{"formula": "gas-phase dissociative electron attachment e⁻ + MeCN → CN⁻ + CH3", "case": "parent molecule: acetonitrile", "xc": "r2SCAN-D4//ωB97X-D3(BJ)", "remark": "not checked against measurements", "thermochemical threshold energy at 0 K [eV]": 1.30}
{"formula": "TiO2 in the rutile structure with Ti partially replaced by Be and Ta (1 and 2, respectively, in 8 formula units)", "case": "space group Cm, lowest-energy configuration sampled, fully relaxed at zero pressure, a ≤ b in the parent rutile frame", "xc": "r2SCAN+rVV10", "remark": "not checked against measurements; the rutile cell is partly reconstructed", "lattice constant a [Å]": 4.607, "lattice constant b [Å]": 4.724, "lattice constant c [Å]": 2.941, "volume per formula unit [Å³]": 32.01, "largest deviation of a cell angle from 90° [degrees]": 0.1}
{"formula": "clean Si(100)-p(2×2) with buckled dimers", "case": "O atom (in C6H15O3Si; bonded to C and Si; one of 2 alike) of reacted Si(OEt)4 (split into C6H15O3Si (on Si) and C2H5O (on Si)), adsorbate coverage of 0.85 per nm²", "xc": "r2SCAN ΔSCF on r2SCAN+rVV10 geometries", "remark": "not checked against measurements; other products may be lower", "core-level O 1s binding-energy shift (relative to O bonded to C and Si in gaseous Si(OEt)4) [eV]": 0.28, "initial-state part of the O 1s shift (relative to O bonded to C and Si in gaseous Si(OEt)4) [eV]": 2.07, "final-state (screening) part of the O 1s shift (relative to O bonded to C and Si in gaseous Si(OEt)4) [eV]": -1.79}
{"formula": "amorphous InGaZnO4 generated with a cooling rate of 270 K/ps", "case": "Zn atom (bonded to 5 O at 1.92 to 2.10 Å), pristine, quenched model 5", "xc": "DFT-r2SCAN", "remark": "such values missed their lab check; a learned potential made the glass", "quadrupole coupling C_Q of ⁶⁷Zn [MHz]": 23.0, "field-gradient asymmetry η": 0.43}
{"formula": "clean W(110)", "case": "HfI4 adsorbed, 1.13 nm² periodic slab model", "xc": "rev-vdW-DF2//r2SCAN+rVV10", "remark": "this method missed its lab check on desorption", "molecular adsorption energy (negative if bound) [eV]": -4.93}
{"formula": "MeSO3H adsorbed on TiN(111), with a full layer of NH in the places of the next N", "case": "coverage 1.08 per nm², reacted: split into CH3SO3 (unbound) and H (on N), 1 O-H bond opened", "xc": "r2SCAN+rVV10", "remark": "not checked against measurements; an idealized termination; other products may be lower", "reactive adsorption energy from the gas (negative if exothermic) [eV]": -1.34}
{"formula": "gas-phase dissociative ionization e⁻ + PdCl2(PMe3) → PdCl(PMe3) + Cl⁺ + 2 e⁻", "xc": "PBE0-D3(BJ)//ωB97X-D3(BJ)", "remark": "not checked against measurements", "thermochemical threshold energy at 0 K [eV]": 16.27}
{"formula": "unsupported (110) nanosheet comprising 2 cationic layers of t-Hf0.5Zr0.5O2 (P42/nmc)", "case": "top and bottom each with 2 replacement(s) of one O by 2 F per 26 Å² cell, alternating atomic layers of Hf and Zr, (hkl) in the 3.6 × 3.6 × 5.2 Å setting", "xc": "r2SCAN+rVV10", "remark": "not checked against measurements; the film left that phase as it relaxed, and what it became depends on the search; the k-mesh can miss a band edge", "ionisation energy (mean of both faces) [eV]": 7.83, "electron affinity (mean of both faces) [eV]": 3.15, "computed band gap (counting any surface states) [eV]": 4.69}
{"formula": "orthorhombic HfO2", "sg": "Pca2_1", "case": "C_i diffusion, path: the lowest for long-range travel along one line, charge +4", "xc": "DFT-HSE06", "remark": "not checked against measurements", "migration barrier [eV]": 0.88}
{"formula": "freestanding ZrO2 membrane with (100) faces and 6 cation layers, derived from the antipolar orthorhombic Pbca polymorph", "case": "bare surfaces, 1 × 2 lateral supercell, indices for lattice parameters 10.1, 5.3 and 5.1 Å", "xc": "r2SCAN+rVV10", "remark": "not checked against measurements", "mean bond length in cation layer 1 (counted from the surface, mean of both faces) [Å]": 2.088, "mean bond length in cation layer 2 (counted from the surface, mean of both faces) [Å]": 2.147, "mean bond length in cation layer 3 (counted from the surface, mean of both faces) [Å]": 2.153}
{"formula": "gaseous InCl2(OSiMe3)", "xc": "PBE0-D3(BJ)", "dipole moment [D]": 1.59, "HOMO energy [eV]": -8.19, "computed HOMO-LUMO gap [eV]": 5.67, "zero-point energy [kJ/mol]": 307.5, "standard entropy at 298 K [J/(mol K)]": 496, "harmonic wavenumber of the strongest infrared band [cm-1]": 937}
{"formula": "the gas-phase dissociative electron attachment e⁻ + GeHMe → GeH + CH3⁻", "xc": "PBE0-D3(BJ)//ωB97X-D3(BJ)", "remark": "not checked against measurements", "thermochemical threshold energy at 0 K [eV]": 2.72}
{"formula": "amorphous oxide of In and Ga in the atomic ratio 3:1", "case": "Ga atom (with a share of the trapped electrons; neighbours O at 1.85, 1.88 and 1.93 Å; nearest metal In at 2.56 Å; 4.25 Å from the defect) at interstitial H (charge -1; as a hydroxyl; nearest metals In at 2.7 Å, In at 2.7 Å, In at 2.7 Å, Ga at 2.8 Å and In at 3.2 Å)", "xc": "DFT-r2SCAN", "remark": "such values missed their lab check; a learned potential made the glass; metals trap two of the electrons, and in HSE06 such forms are almost never as stable as charge +1; includes a lasting rearrangement of the glass", "quadrupole coupling C_Q of ⁷¹Ga [MHz]": -13.2, "field-gradient asymmetry η": 0.52}
{"formula": "aqueous oxidation of the Si-As bond of SiH2(OH)-AsH2 (a cluster model of arsenic-doped silicon) by H2O2", "case": "reactants plus 3 explicit H2O, etchant conc. 1 M, multistep oxidative route", "xc": "ωB97M-V/SMD//B3LYP-D4", "remark": "this method missed its lab check; the change with temperature is unreliable", "Gibbs energy barrier at 80 °C (largest rise from the reactants or any minimum reached first) [kJ/mol]": 115.3, "log10 of the Eyring rate per bond in s⁻¹ (80 °C, 1 mol/L of etchant)": -4.2}
{"formula": "amorphous TiO2 with 4.1 OH per nm²", "case": "H2 adsorbed on a full inhibitor layer of butylphosphonic acid (bound by BuPO3H2 + OH* → PC4H10O3* + H2O; 3.4 per nm²), 1.46 nm² cell", "xc": "r2SCAN+rVV10", "remark": "this method missed its lab check on layers' densities and losses; one patch of a glass that a learned potential made", "molecular adsorption energy (negative if bound) [eV]": -0.10}
{"formula": "amorphous oxide of In and Zn in the atomic ratio 1:3", "case": "11 O atoms (those within 4 Å of the defect) at an O vacancy (charge +2; the missing O was bonded to 1 In and 3 Zn; nearest metals Zn at 1.9 Å, In at 2.6 Å, Zn at 2.7 Å, Zn at 2.7 Å and Zn at 3.1 Å)", "xc": "DFT-r2SCAN", "remark": "not checked against measurements; a learned potential made the glass; without the cell's charged background, about 0.2 eV higher per unit of positive charge", "mean initial-state O 1s binding-energy shift (relative to the same atoms without the defect) [eV]": 0.29}